Compound, Space group, System, Theory, Cell volume per atom [A^3/atom]
tetragonal ordered Si0.5Ge0.5, P-4m2, +1% [100] uniaxial strain, DFT-LDA, 21.1
trigonal ScGaAl2N4, P3m1, +0.5% [0001] uniaxial strain, DFT (PBEsol), 11.6
Heusler HfPd2Sn, -, +0.8% (001) biaxial strain, DFT (PBEsol), 17.3
tetragonal ordered Mg0.5Zn0.5O, I41/amd, at p = 5 GPa, DFT-LDA, 9.0